Computed values

A neutral arsenic monovacancy (VAs) (site 2 of 2) in NbMoAs₂ (space group P3̄m1) (supercell size: 32 atoms, reference: pure elements) was studied in TPSS (remark: doubtful: it includes the strain energy of another functional's geometry), where its formation enthalpy equals 3.20 eV.

Neutral lithium in an interstitial position (Liᵢ) in AlGa₃Sb₄ (space group P4̄3m) (supercell size: 32 atoms, reference: pure elements) was studied in PBE (remark: doubtful), where its formation enthalpy equals -0.05 eV.

Within PBEsol, a neutral hafnium monovacancy (VHf) (next to 1 C and 1 N) in Hf₆Al₂CN (space group C2/m) (supercell size: 30 atoms, reference: pure elements) is found to have a formation enthalpy of 4.26 eV.

Within PBEsol, a neutral oxygen interstitial (Oᵢ) in MgZnO₂ (space group P3m1) (supercell size: 36 atoms, reference: pure elements) is found to have a formation enthalpy of 1.55 eV.